{"compound": "entrance-channel complex of the gas-phase InF3 + CH3OH → In(CH3O)F2 + HF protolysis", "system": "spin multiplicity 1", "method": "PBE0-D3(BJ)//ωB97X-D3(BJ)", "remark": "not checked against measurements", "enthalpy at 298 K relative to the separated reactants [kJ/mol]": -102.6}
{"compound": "dried non-crystalline SiO2 with strained, surface-exposed Si and free OH at an areal density of 1.4 nm⁻²", "system": "F atom (bonded to Si of the surface; one of 2 alike) of reacted HfF4 (split into F2Hf (on O) and 2 × F (on Si)), adsorbate coverage of 0.69 per nm²", "method": "HSE06 ΔSCF on r2SCAN+rVV10 geometries", "remark": "its lab check passed, but had no case like this; one small patch, and a learned potential made the glass; the surface is metastable, as it has a lower form; other products may be lower", "core-level F 1s binding energy (from the vacuum level of the adsorbate-free surface, calibrated to one measured line) [eV]": 692.33}
{"compound": "wurtzite CdS", "space_group": "P63mc", "system": "Si on S's site", "method": "DD-RSH-CAM", "distance from the Si atom to its nearest neighbour, S (charge +4) [Å]": 2.29, "displacement of the Si atom from the lattice site (charge +4) [Å]": 1.99, "distance from the Si atom to its nearest neighbour, S (charge +2) [Å]": 2.24, "displacement of the Si atom from the lattice site (charge +2) [Å]": 1.93, "distance from the Si atom to its nearest neighbour, Cd (charge 0) [Å]": 2.57, "displacement of the Si atom from the lattice site (charge 0) [Å]": 0.06}
{"compound": "Si2ON2", "space_group": "Cmc21", "system": "As on N's site", "method": "r2SCAN with HSE06 band edges", "zero phonon line (hole capture at charge -2) [eV]": 5.10, "relaxation energy (hole capture at charge -2) [eV]": 2.20, "emission width at 300 K (hole capture at charge -2) [eV]": 0.85}
{"compound": "dissociative ionization of gaseous RhCl(OH) into Rh(OH) + Cl⁺ + 2 e⁻ by electron impact", "method": "PBE0-D3(BJ)//ωB97X-D3(BJ)", "remark": "not checked against measurements", "thermochemical threshold energy at 0 K [eV]": 16.55}
{"compound": "TiBr2 adsorbed on the (131) surface of C54-phase TiSi2 with mixed Si/Ti termination (lattice parameters a < b < c)", "method": "RPBE//rev-vdW-DF2", "remark": "the same calculation in rev-vdW-DF2 missed its lab check", "formation energy (against Ti(s), HBr(g) and H2(g)) [eV]": -4.52}
{"compound": "gas-phase reaction Pb(NEt2)2 → PbH(NEt2) + EtN=CHMe", "method": "ωB97M-V//PBE0-D3(BJ)", "remark": "not checked against measurements", "activation enthalpy at 298 K (one step) [kJ/mol]": 108.7, "Gibbs energy of activation at 298 K and 1 bar (one step) [kJ/mol]": 110, "Gibbs energy of activation at 500 K and 1 bar (one step) [kJ/mol]": 110, "Gibbs energy of activation at 700 K and 1 bar (one step) [kJ/mol]": 111}
{"compound": "HfI4", "space_group": "C2/c", "method": "optB88-vdW//rev-vdW-DF2", "remark": "not checked against measurements; has imaginary modes", "formation energy (from solid Hf and I₂ gas) [eV/atom]": -1.3}
{"compound": "gaseous ZnEt(nBu)", "system": "name: butyl(ethyl)zinc", "method": "ωB97M-V without VV10//ωB97X-D3(BJ)", "dipole moment [D]": 0.24}
{"compound": "adsorbate-free Ge(001)-(2×1)", "system": "reaction N (adatom) + Ge (top layer) → N (top layer) + Ge (adatom) (an adatom's exchange into the top layer), 2.56 nm² supercell", "method": "r2SCAN+rVV10", "remark": "not checked against measurements", "reaction energy [eV]": 0.06}
{"compound": "HCHO/Ru(0001) adsorption system", "method": "detailed balance with unit sticking on r2SCAN+rVV10//rev-vdW-DF2", "remark": "the same calculation in rev-vdW-DF2 missed its lab check on binding energies", "log10 of the desorption rate constant in s⁻¹ (200 °C)": 0.8, "log10 of the desorption rate constant in s⁻¹ (300 °C)": 3.6, "log10 of the desorption rate constant in s⁻¹ (400 °C)": 5.6}
{"compound": "lone Pd atom on a substrate-free pristine InSe single layer", "method": "r2SCAN+rVV10", "remark": "not checked against measurements", "barrier to pass through the sheet from its deepest site [eV]": 1.33}
{"compound": "InGaZnO4 in the amorphous phase", "system": "O atom (bonded to 2 In and 1 Ga; 2.87 Å from the defect) at an O vacancy holding one H (charge -1; as H on metal; the missing O was bonded to 1 In and 3 Ga; nearest metals Ga at 2.0 Å, Ga at 2.2 Å, Ga at 2.5 Å, In at 2.5 Å and In at 2.9 Å)", "method": "HSE06 on r2SCAN geometries", "remark": "such values missed their lab check; a learned potential made the glass; metals trap two of the electrons, and in HSE06 such forms are almost never as stable as charge +1", "quadrupole coupling C_Q of ¹⁷O [MHz]": 5.88}
{"compound": "a-SiN:H ([H] = 20 at.%, cell composition Si44N62H26)", "system": "reaction Si-N + HF → Si-F + H-N of one molecule with one Si-N bond, one representative bond of length 1.76 Å between the attacked Si (bound to 4 N) and the departing N (bound to 1 H and 2 Si, at 103° and 121° to the bond)", "method": "r2SCAN+rVV10", "remark": "this method missed its lab check on reaction energies; the glass is a bond-switching model; the attacked bond doesn't fully break", "free energy of reaction (each gas at 1 bar, 25 °C) [eV]": 0.64, "free energy of reaction (each gas at 1 bar, 400 °C) [eV]": 1.25, "free energy of reaction (each gas at 1 bar, 900 °C) [eV]": 2.05}
{"compound": "rhodium metal", "space_group": "No. 225", "system": "vacancy-mediated jump of one Ga solute atom into an adjacent vacant Rh site, jump vector (0, 0.5, 0.5) in fractional coordinates, jump length 2.69 Å", "method": "PBEsol + a wind-force scattering model", "remark": "the same calculation in r2SCAN missed its lab check; its sign is often wrong in transition metals", "electron-wind coefficient K, the wind's effective charge times the resistivity (negative if pushed along the electron flow) (current along the jump) [μΩ cm]": 48}
{"compound": "amorphous gallium zinc oxide with an atomic Ga:Zn ratio of 1:2", "system": "O atom (bonded to 1 Ga and 2 Zn; 2.94 Å from the defect) at an O vacancy (charge 0; the missing O was bonded to 1 Ga and 2 Zn; nearest metals Zn at 1.4 Å, Ga at 1.5 Å, Zn at 2.2 Å, Ga at 3.2 Å and Ga at 3.5 Å)", "method": "LAK on r2SCAN geometries", "remark": "such values missed their lab check; a learned potential made the glass; the sign means little, as η is near 1", "quadrupole coupling C_Q of ¹⁷O [MHz]": -3.83}